{"compound": "Ag1 F6 Ga1 Rb2", "space_group": "#164", "method": "DFT (LDA)", "mean atomic volume [Å^3/atom]": 17.3}
{"compound": "Ge7 Si3", "space_group": "#160", "system": "(0001) plane strained biaxially by -1%", "method": "r²SCAN+SOC", "mean atomic volume [Å^3/atom]": 21.6}
{"compound": "Al1 Nb1 O4", "space_group": "#216", "method": "DFT-r2SCAN", "mean atomic volume [Å^3/atom]": 23.6}
{"compound": "Ag8 Cu1 Ni1", "space_group": "#65", "system": "(001) plane strained biaxially by -3%", "method": "EAM (force field)", "mean atomic volume [Å^3/atom]": 15.9}